First-principles data

| Compound | Space group | Theory | Valence spin splitting [meV] | Valence spin splitting coefficient α [eV Å] | Conduction spin splitting [meV] | Conduction spin splitting coefficient α [eV Å] |
|---|---|---|---|---|---|---|
| PbGa2Br8 | C2/m | r2SCAN + SOC | 0.00 | 0.00 | 0.00 | 0.00 |
| K5NpS6 | C2/m | r2SCAN + SOC | 0.00 | 0.00 | 0.00 | 0.00 |